Computed values

| Formula | Space group | Case | Method | Remark | Result |
|---|---|---|---|---|---|
| Hf2TiN3 | I4/mmm | +1.5% shear strain between [110] and [001] | PBE | - | density of states within about 0.2 eV of the Fermi level 0.340 states/eV per atom; energy relative to the unstrained cell 1.013 meV/atom; shear stress 1.905 GPa |
| westerveldite (iron arsenide) | - | -1.2% biaxial strain in the (010) plane | LDA | doubtful | density of states within about 0.2 eV of the Fermi level 0.698 states/eV per atom |
| Cr1 N2 Ta1 | Imm2 | - | r2SCAN | - | density of states within about 0.2 eV of the Fermi level 0.526 states/eV per atom; mean Fermi velocity 2.722 10⁵ m/s |
| C1 Mo1 N1 Ti1 | P3m1 | -0.5% uniaxial strain along [1-100] | LDA | - | density of states within about 0.2 eV of the Fermi level 0.372 states/eV per atom |
| TiTaRu2 | P4/mmm | - | optB88-vdW | - | density of states within about 0.2 eV of the Fermi level 0.772 states/eV per atom; mean Fermi velocity 3.467 10⁵ m/s |
| Hf1 O6 Si1 V1 | P3m1 | at 10 GPa | r²SCAN+rVV10 | - | density of states within about 0.2 eV of the Fermi level 0.538 states/eV per atom; spin polarisation near the Fermi level 100 %; largest spin moment on one atom 1.145 μB |
| 1T-titanium diselenide | - | +1.5% biaxial strain in the (0001) plane | PBE+D2 | - | density of states within about 0.2 eV of the Fermi level 0.301 states/eV per atom; mean Fermi velocity 3.848 10⁵ m/s |
| Bi1 Cu1 Mg1 | F-43m | on the lattice of MgCuSn | PBEsol | - | density of states within about 0.2 eV of the Fermi level 0.167 states/eV per atom; mean Fermi velocity 8.061 10⁵ m/s; Drude plasma energy (mean over directions) 3.784 eV; resistivity times mean free path, ρλ (mean over directions) 28.64 10⁻¹⁶ Ω m² |
| A15 trichromium silicide | - | - | LDA | - | density of states within about 0.2 eV of the Fermi level 0.655 states/eV per atom |
| B27 titanium monosilicide | - | -2.4% uniaxial strain along [100] | LDA | - | density of states within about 0.2 eV of the Fermi level 0.289 states/eV per atom; energy relative to the unstrained cell 5.043 meV/atom; uniaxial stress, positive in tension -4.582 GPa |
| Al2 Cu1 Rh1 | P4/mmm | - | PBE | - | density of states within about 0.2 eV of the Fermi level 0.367 states/eV per atom; mean Fermi velocity 6.861 10⁵ m/s |
| Cu1 Ni2 | I4/mmm | +2% biaxial strain in the (001) plane | LDA (VWN) | - | density of states within about 0.2 eV of the Fermi level 1.462 states/eV per atom; mean Fermi velocity 2.181 10⁵ m/s; spin polarisation near the Fermi level -69.59 %; largest spin moment on one atom 0.456 μB |
| TaAsF | P3m1 | - | rev-vdW-DF2 | - | density of states within about 0.2 eV of the Fermi level 0.299 states/eV per atom; mean Fermi velocity 7.068 10⁵ m/s; elastic constant C11 77.69 GPa; elastic constant C12 219.1 GPa; elastic constant C13 19.00 GPa; elastic constant C33 65.94 GPa |
| dicalcium stannide (Ca2Sn) | P63/mmc | - | PBE+SOC | - | density of states within about 0.2 eV of the Fermi level 0.123 states/eV per atom |
| Co1 Fe2 Ni1 | P4/mmm | - | PBE | - | density of states within about 0.2 eV of the Fermi level 1.220 states/eV per atom; spin polarisation near the Fermi level -75.48 %; largest spin moment on one atom 2.761 μB |
| PbWSe4 | P2/m | - | rev-vdW-DF2 | - | density of states within about 0.2 eV of the Fermi level 0.365 states/eV per atom |
| magnesium silicon phosphide (MgSiP2) | P3m1 | on the lattice of MgSiAs2 | r2SCAN | - | density of states within about 0.2 eV of the Fermi level 0.113 states/eV per atom |
| MoReS4 | R3m | - | LDA | doubtful: the average over energy may be far from the value at the Fermi level itself, and can even change the other way | density of states within about 0.2 eV of the Fermi level 0.674 states/eV per atom |
| hcp thallium | - | - | LDA | - | density of states within about 0.2 eV of the Fermi level 0.406 states/eV per atom; Drude plasma energy (mean over directions) 7.989 eV; Drude plasma energy (in the basal plane) 7.473 eV; Drude plasma energy (along c) 8.932 eV; resistivity times mean free path, ρλ (mean over directions) 10.59 10⁻¹⁶ Ω m²; resistivity times mean free path, ρλ (in the basal plane) 12.09 10⁻¹⁶ Ω m² |
| Au2 Bi2 Cl2 N1 P1 | R3m | at 3 GPa | rVV10 | - | density of states within about 0.2 eV of the Fermi level 0.305 states/eV per atom |
| ordered Zr0.5Ti0.5Ir2 | F-43m | - | PBEsol | - | density of states within about 0.2 eV of the Fermi level 1.081 states/eV per atom |
| Cu3Se2 | P-421m | +2.25% biaxial strain in the (001) plane, other dimensions held | PBEsol | - | density of states within about 0.2 eV of the Fermi level 0.846 states/eV per atom; mean in-plane stress, positive in tension 3.525 GPa |
| C2 Ge2 Hf1 Si3 | P3m1 | at 6 GPa | PBEsol | - | density of states within about 0.2 eV of the Fermi level 0.398 states/eV per atom |
| Ru2 Ti1 W1 | P4/mmm | - | AM05 | - | density of states within about 0.2 eV of the Fermi level 0.712 states/eV per atom; mean Fermi velocity 4.520 10⁵ m/s |